When Cs2NaMnCl6 (P42/mnm) is calculated with DFT-PBE, the largest local moment is 3.51 Bohr magnetons, the magnetisation μ_0M is 0.16 T and the energy by which FM order is favored over the best competing order is 8 meV per magnetic atom.

We ran DFT-r2SCAN on Al3PtHf2 (P6_3/mmc) and found that its crystal density is 10.45 g cm⁻³, its ΔE vs. competing phases is -6 meV atom⁻¹, its E_coh is 5.68 eV atom⁻¹ and its Fermi-level density of states is 0.71 per eV per atom.

We ran DFT-r2SCAN on SnMgK (P4/nmm) and found that its average volume per atom is 33.3 Å^3/atom.

We ran DFT-r2SCAN on ThBeO3 (R-3c) and found that its crystal density is 7.08 g cm⁻³, its ΔE vs. competing phases is 218 meV atom⁻¹ and its E_coh is 7.12 eV atom⁻¹.

When Rh5Si3 (Pbam) is calculated with DFT-r2SCAN, the crystal density is 9.41 g cm⁻³, the ΔE vs. competing phases is 42 meV atom⁻¹, the E_coh is 5.93 eV atom⁻¹ and the Fermi-level density of states is 0.51 per eV per atom. Measurements on it find a density of 9.47 g/cm³ (Rh5Ge3 type).

When RhCaSi (P2_13) is calculated with DFT-r2SCAN, the net spin moment is 0.00 μB per atom.

When Mo3Mg2BaO12 (P2_13) is calculated with r2SCAN+U, the average volume per atom is 16.9 Å^3/atom.

We ran DFT-PBE on Fe3PdN (Pm-3m) and found that its crystal density is 8.35 g cm⁻³, its ΔE vs. competing phases is -39 meV atom⁻¹, its E_coh is 4.86 eV atom⁻¹ and its Fermi-level density of states is 0.79 per eV per atom.

When Cs3RbMo2O8 (P-3m1) is calculated with DFT-HSE06, the formation energy is -2.12 eV atom⁻¹.

We ran DFT-PBE on Cs2GeSe3 (C2/m) and found that its formation energy is -0.92 eV atom⁻¹.

We ran r2SCAN+rVV10 on Ba3Sn2O9H4 (C2/m) and found that its bulk modulus K is 92 GPa.

We ran DFT-HSE06 on Ge2OsS2 (P2_1/c) and found that its calculated min. direct gap is 1.03 eV.

When SnK2F6 (Fm-3m) is calculated with DFT-PBE, the net spin moment is 0.00 μB per atom.

When BeAl2S4 (Pnma) is calculated with r2SCANh, the average volume per atom is 16.5 Å^3/atom.

We ran DFT-PBE on Re2Cr3 (I4/mmm) and found that its average volume per atom is 12.9 Å^3/atom.

When In2NiSc (Cmcm) (nonmagnetic calculation) is calculated with DFT-r2SCAN, the bulk modulus K is 98 GPa.